DFT results

Al(C2H5)3 on Al3Ti(110) with Al termination and an F precoverage of 12.9 per nm², 1.4 nm² cell; rev-vdW-DF2 (remark: the surface itself rearranges; the search may have missed a lower arrangement of the layer; may include a further rebuilding of the surface); shortest adsorbate-to-substrate C–Al bond distance 2.36 Å; shortest adsorbate-to-substrate H–Al bond distance 1.97 Å; longest Al-C bond length in the adsorbate 2.08 Å; r_max(C–C), adsorbate-internal bonds 1.54 Å
CH3CCHC adsorbate on Al/Cu-terminated θ-phase CuAl2(101); rev-vdW-DF2; shortest adsorbate-to-substrate C–Al bond distance 1.98 Å; shortest adsorbate-to-substrate C–Cu bond distance 2.21 Å; r_max(C–C), adsorbate-internal bonds 1.51 Å; longest C-H bond length in the adsorbate 1.11 Å
CH2CCHCC adsorbed on Al/Cu-terminated η2-CuAl(001) (axes b < c < a); rev-vdW-DF2; shortest adsorbate-to-substrate C–Al bond distance 1.99 Å; r_max(C–C), adsorbate-internal bonds 1.46 Å; length of the C–H bond in the adsorbed state 1.10 Å
CH3 adsorbed on Al-terminated Al3Ta(110) precovered with 17.2 Al per nm², 1.4 nm² cell; rev-vdW-DF2 (remark: the surface itself rearranges); shortest adsorbate-to-substrate C–Al bond distance 1.99 Å; length of the C–H bond in the adsorbed state 1.10 Å